clean (110) surface of tungsten, reaction HfCp(NMe2)3 → C11H22HfN3* + H* (by C-H scission; HfCp(NMe2)3 = (cyclopentadienyl)tris(dimethylamido)hafnium) at a full inhibitor layer of (dimethylamino)trimethylsilane (bound by SiMe3(NMe2) → SiC5H14N* + ½ H2; 2.0 per nm²), less one molecule per cell,, 1.48 nm² cell, gas at 10 Pa by transition-state theory on r²SCAN+rVV10 (remark: not checked against measurements; an unconfirmed saddle; with estimated vibrations) -> activation energy of the reaction from the adsorbed state, from the local Arrhenius slope at 250 °C 0.73 eV, log10(A / s⁻¹) for the reaction from the adsorbed state at 250 °C 13.1, base-10 logarithm of the unimolecular rate constant from the adsorbed state in s⁻¹ at 250 °C 6.0, log10 kr (reverse reaction, kr in s⁻¹) at 250 °C -1.2, log10 of the reactive sticking probability at 250 °C 0.0
amorphous SiO₂ surface bearing 4.1 OH groups per nm², reaction O-[C5H13O2Si]* + Ru(EtCp)2 → O-Ru(EtCp)* + [C5H13O2Si]EtCp (Ru(EtCp)2 = bis(ethylcyclopentadienyl)ruthenium) at a full inhibitor layer of trimethoxy(propyl)silane (bound by Si(nPr)(OMe)3 + H* → SiC5H13O2* + CH4O; 2.8 per nm²), 1.45 nm² cell, gas at 10 Pa by transition-state theory on ωB97M-V//r²SCAN+rVV10 (remark: not checked against measurements; from a constrained structure, not a true saddle; one patch of a glass that a learned potential made; the slab has a lower form; with estimated vibrations) -> activation energy of the reaction from the adsorbed state, from the local Arrhenius slope at 250 °C 5.75 eV, base-10 logarithm of the unimolecular rate constant from the adsorbed state in s⁻¹ at 250 °C -44.3, log10 of the reactive sticking probability at 250 °C -56.6
clean (111) surface of copper, reaction [C4H9S]* + Ta(NMe2)5 → NMe2* + [C4H9S]Ta(NMe2)4 (Ta(NMe2)5 = pentakis(dimethylamido)tantalum) at a full inhibitor layer of butanethiol (bound by BuSH → C4H9S* + ½ H2; 6.1 per nm²), less one molecule per cell,, 1.48 nm² cell, gas at 10 Pa by transition-state theory on optB88-vdW//r²SCAN+rVV10 (remark: not checked against measurements; a surface atom is drawn up, over an unknown barrier; an inhibitor lifts off the surface, over an unknown barrier; from a constrained structure, not a true saddle; includes a rearrangement of the surface; the top may be a constrained point on the way into the layer; with estimated vibrations) -> activation energy of the reaction from the adsorbed state, from the local Arrhenius slope at 250 °C 2.25 eV, base-10 logarithm of the unimolecular rate constant from the adsorbed state in s⁻¹ at 250 °C -7.6, log10 of the reactive sticking probability at 250 °C -20.6
bare TiN(100) surface, reaction Ru(dmbd)(CO)3 → Ru(dmbd)(CO)2* + CO* (Ru(dmbd)(CO)3 = tricarbonyl(2,3-dimethylbutadiene)ruthenium) at a full inhibitor layer of butanal (bound by butanal → C4H7O* + ½ H2; 5.6 per nm²), less one molecule per cell,, 1.78 nm² cell, gas at 10 Pa by transition-state theory on r²SCAN+rVV10 (remark: not checked against measurements; a higher saddle may lie on the way; a spectator ligand has slipped on or left its metal; from a constrained structure, not a true saddle; its electronic state is in doubt; with estimated vibrations) -> activation energy of the reaction from the adsorbed state, from the local Arrhenius slope at 250 °C 1.96 eV, log10(A / s⁻¹) for the reaction from the adsorbed state at 250 °C 11.8, base-10 logarithm of the unimolecular rate constant from the adsorbed state in s⁻¹ at 250 °C -7.1, log10 of the site-normalized forward reaction rate in s⁻¹ at 250 °C, treating the reaction as irreversible -16.4
amorphous Si₃N₄ with surface densities of 4.3 NH₂ and 4.3 NH per nm², reaction phenol → OPh* + H* (by O-H scission, opening one of the surface's Si-N bonds), 1.16 nm² cell, gas at 10 Pa by transition-state theory on r²SCAN+rVV10 (remark: this method missed its lab check on sticking probabilities; its edge-sharing tetrahedra may be unusually reactive; one patch of a glass that a learned potential made; the slab has a lower form) -> activation energy of the reaction from the adsorbed state, from the local Arrhenius slope at 250 °C 1.20 eV, log10(A / s⁻¹) for the reaction from the adsorbed state at 250 °C 12.7, base-10 logarithm of the unimolecular rate constant from the adsorbed state in s⁻¹ at 250 °C 1.1, log10 kr (reverse reaction, kr in s⁻¹) at 250 °C -2.2, log10 of the site-normalized forward reaction rate in s⁻¹ at 250 °C, treating the reaction as irreversible -2.5
amorphous Al2O3 with 7.2 OH per nm², reaction [C6H13S]* + MoO2Cl2 → Cl* + [C6H13S]MoO2Cl at a full inhibitor layer of hexanethiol (bound by HexSH + OH* → C6H13S* + H2O; 4.5 per nm²), less one molecule per cell,, 1.11 nm² cell, gas at 10 Pa by transition-state theory on HSE06-D3(BJ)//r²SCAN+rVV10 (remark: not checked against measurements; from a constrained structure, not a true saddle; one patch of a glass that a learned potential made; the products lie above the transition state; the slab has a lower form; the top may be a constrained point on the way into the layer; with estimated vibrations) -> activation energy of the reaction from the adsorbed state, from the local Arrhenius slope at 400 °C 0.74 eV, base-10 logarithm of the unimolecular rate constant from the adsorbed state in s⁻¹ at 400 °C 6.8, log10 of the reactive sticking probability at 400 °C -5.8
clean (0001) surface of ruthenium, reaction SiH2(NEt2)2 → SiH(NEt2)2* + H* (SiH2(NEt2)2 = bis(diethylamino)silane) at a full inhibitor layer of aniline (bound by aniline → C6H6N* + ½ H2; 1.9 per nm²), 1.57 nm² cell, gas at 10 Pa by transition-state theory on optB88-vdW//r²SCAN+rVV10 (remark: not checked against measurements; with estimated vibrations) -> activation energy of the reaction from the adsorbed state, from the local Arrhenius slope at 250 °C 0.05 eV, base-10 logarithm of the unimolecular rate constant from the adsorbed state in s⁻¹ at 250 °C 12.6, log10 kr (reverse reaction, kr in s⁻¹) at 250 °C 12.1, log10 of the reactive sticking probability at 250 °C 0.0
clean (110) surface of molybdenum, reaction MoCl5 → MoCl4* + Cl* at a full inhibitor layer of methanethiol (bound by MeSH → CH3S* + ½ H2; 7.8 per nm²), less one molecule per cell,, 1.54 nm² cell, gas at 10 Pa by transition-state theory on r²SCAN+rVV10 (remark: not checked against measurements; each molecule is taken to wait as the bound ion; from a constrained structure, not a true saddle; the adsorbed precursor is ionized, so this holds only at about one per cell; the inhibitors move aside, over an unknown barrier; with estimated vibrations) -> activation energy of the reaction from the adsorbed state, from the local Arrhenius slope at 400 °C 0.96 eV, log10(A / s⁻¹) for the reaction from the adsorbed state at 400 °C 12.0, base-10 logarithm of the unimolecular rate constant from the adsorbed state in s⁻¹ at 400 °C 4.8, log10 of the site-normalized forward reaction rate in s⁻¹ at 400 °C, treating the reaction as irreversible 4.0
amorphous Ta2O5 with 4.7 OH per nm², reaction O-[C3H9Si]* + MoO2Cl2 → O-MoOCl2(O[C3H9Si])* at a full inhibitor layer of (dimethylamino)trimethylsilane (bound by SiMe3(NMe2) + H* → SiC3H9* + C2H7N; 3.9 per nm²), 1.27 nm² cell, gas at 10 Pa by transition-state theory on r²SCAN+rVV10 (remark: not checked against measurements; one patch of a glass that a learned potential made; the slab has a lower form; with estimated vibrations) -> activation energy of the reaction from the adsorbed state, from the local Arrhenius slope at 400 °C 2.20 eV, log10(A / s⁻¹) for the reaction from the adsorbed state at 400 °C 10.8, base-10 logarithm of the unimolecular rate constant from the adsorbed state in s⁻¹ at 400 °C -5.6, log10 kr (reverse reaction, kr in s⁻¹) at 400 °C 1.2, log10 of the site-normalized forward reaction rate in s⁻¹ at 400 °C, treating the reaction as irreversible -16.0
amorphous InGaZnO4 with 6.9 OH per nm², reaction [C6H6N]* + MoO2Cl2 → Cl* + [C6H6N]MoO2Cl at a full inhibitor layer of aniline (bound by aniline + OH* → C6H6N* + H2O; 4.3 per nm²), 1.16 nm² cell, gas at 10 Pa by transition-state theory on rev-vdW-DF2//r²SCAN+rVV10 (remark: not checked against measurements; from a constrained structure, not a true saddle; one patch of a glass that a learned potential made; the slab has a lower form; with estimated vibrations) -> activation energy of the reaction from the adsorbed state, from the local Arrhenius slope at 400 °C 0.84 eV, base-10 logarithm of the unimolecular rate constant from the adsorbed state in s⁻¹ at 400 °C 6.4, log10 kr (reverse reaction, kr in s⁻¹) at 400 °C 4.2, log10 of the reactive sticking probability at 400 °C -7.4
amorphous HfO2 with 6.7 OH per nm², reaction O-H* + HfCl4 → O-HfCl3* + HCl at a full inhibitor layer of hexanethiol (bound by HexSH + OH* → C6H13S* + H2O; 4.2 per nm²), less one molecule per cell,, 1.19 nm² cell, gas at 10 Pa by transition-state theory on ωB97M-V//r²SCAN+rVV10 (remark: not checked against measurements; a higher saddle may lie on the way; an unconfirmed saddle; one patch of a glass that a learned potential made; with estimated vibrations) -> activation energy of the reaction from the adsorbed state, from the local Arrhenius slope at 250 °C 0.97 eV, base-10 logarithm of the unimolecular rate constant from the adsorbed state in s⁻¹ at 250 °C 3.8, log10 kr (reverse reaction, kr in s⁻¹) at 250 °C 8.6, log10 of the reactive sticking probability at 250 °C 0.0
hydroxylated monoclinic ZrO₂(1̄11) with 4.5 bridging OH nm⁻², reaction O-H* + RuO4 → O-RuO3(OH)*, 1.33 nm² cell, gas at 10 Pa by transition-state theory on HSE06-D3(BJ)//r²SCAN+rVV10 (remark: r2SCAN+rVV10 missed its lab check on sticking probabilities; includes a rearrangement of the surface) -> activation energy of the reaction from the adsorbed state, from the local Arrhenius slope at 250 °C 1.00 eV, base-10 logarithm of the unimolecular rate constant from the adsorbed state in s⁻¹ at 250 °C 3.6, log10 of the site-normalized forward reaction rate in s⁻¹ at 250 °C, treating the reaction as irreversible 2.1